When Al1 Hf1 Zr1 (Ima2) is calculated with LDA, the a-axis length is 5.185 angstrom, the unit-cell parameter b is 6.713 angstrom, the lattice parameter c is 6.719 angstrom, the D_calc is 8.427 g/cm³ and the mean nearest-neighbour distance is 2.771 angstrom.

When Cd1 Mg3 O8 Si1 Sn1 (R3m) is calculated with PBE0, the computed energy gap is 4.34 eV.

When Al2 Ga1 Lu1 S6 (R3) is calculated with PET-MAD-S 1.6 (machine-learned potential), the C44 is 34.88 GPa, the VRH Poisson's ratio is 0.334, the longitudinal acoustic velocity (polycrystalline average) is 5.638 km/s, the S-wave velocity of the polycrystalline material is 2.815 km/s and the θD from elastic constants is 351.9 K.

When zinc-blende copper monochloride (F-43m) (ε = +4.5% along [110], all other strain components zero) is calculated with PBE, the E_strained − E_unstrained is 7.680 meV/atom and the uniaxial tensile stress (negative in compression) is 2.957 GPa.